DFT results

In the lab, KO4Cl (Pnma) shows a band gap of 6.0 eV (approximate value). KO4Cl [I41/a] was studied in DFT (PBEsol), where its theoretical E<sub>g</sub> equals 5.53 eV. ordered MoS<sub>1.5</sub>Te<sub>0.5</sub> [P3m1, No. 156] (-4.5% biaxial strain in the (0001) plane) was studied in vdW-DF2, where its CBM effective mass equals 0.52 m₀. Within PBE+D3(BJ), Pt<sub>2</sub>Te<sub>3</sub> [R-3m, No. 166] (+3.6% uniaxial strain along [0001]) is found to have a ⟨ε<sub>⊥</sub>⟩ of -0.711 %. Within PET-MAD-S 1.6 (machine-learned potential), BaZn2CTe [P3m1] is found to have a volume of 22.2 A^3/atom. Within PET-OMat-S (machine-learned potential), ZrVN<sub>2</sub> [Pmm2, No. 25] is found to have an incompressibility of 261 GPa. Within PET-OMat-S (machine-learned potential), HgCdSeTe [P4/mmm, No. 123] is found to have a formation energy from the elements of -0.18 eV per atom. BaGeMoO<sub>6</sub> [P312, No. 149] was studied in rVV10, where its m<sub>h</sub>* (harmonic average over directions) equals 2.999 m₀. Within DFT (PBEsol), alpha-lithium metaborate (at 4 GPa) is found to have a lowest zone-centre optic mode frequency (negative when imaginary) of 132.5 cm^-1, an average ε<sub>∞</sub> of 2.828 and a direction-averaged n(0) of 1.682. SnTiO<sub>4</sub> [F-43m, No. 216] was studied in MACE-MPA-0 (machine-learned potential), where its volume equals 27.4 A^3/atom. Within PBE+U, Sr<sub>2</sub>VSO<sub>6</sub> [P-1, No. 2] is found to have a net magnetic moment μ of 0.00 Bohr magnetons per atom. Experimentally, AlAs (F-43m) has a density of 3.729 g/cm³ (300 K) and a = 5.662 Å (cubic). Within DFT (r2SCAN), zinc-blende AlAs [F-43m] is found to have a ρ of 3.700 g/cc, an average distance from each atom to its closest neighbor of 2.458 Å, a unit-cell parameter a of 5.677 Å and a mean bond length between the As site and its 4 nearest neighbours of 2.458 Å. Co<sub>3</sub>IrSi<sub>8</sub> [C2/m, No. 12] was studied in RPBE, where its D(E) averaged from about 0.4 eV below to about 0.4 eV above E<sub>F</sub> equals 0.351 states/eV per atom.